Simulation summary

[DFT (PBE)] GeSi2N4 (Cc), -1.6% uniaxial strain along [010]: E(ε) − E(0) = 2.910 meV/atom, longitudinal stress in uniaxial tension (+) or compression (−) = -5.467 GPa